Simulation summary

HSE06 hybrid DFT predicts that KLaCu2B2Se6 in P-3 has a high-frequency relative permittivity of 4.69, a lowest zone-center optical phonon frequency of -21 cm-1 and an ω$_{max}$(Γ) with LO–TO splitting of 763 cm-1.
r2SCAN meta-GGA gives monoclinic Mn$_5$Fe$_2$ in C2/c a shear modulus μ of 39 GPa and a Young's modulus of 103 GPa.